DFT results

HSE06 on r2SCAN+rVV10 geometries run on vacuum-separated HfO2 (001) slab containing 6 cation planes and constructed from the tetragonal structure (space group P42/nmc), indexed with a = 3.6 Å, b = 3.6 Å, c = 5.2 Å, coverage of 3 H2O per 25 Å² on each surface (remark: the same calculation in r2SCAN+rVV10 missed its lab check; the film left that phase as it relaxed, and what it became depends on the search) finished: E_ads per H2O on the clean slab (negative if exothermic) = -1.059 eV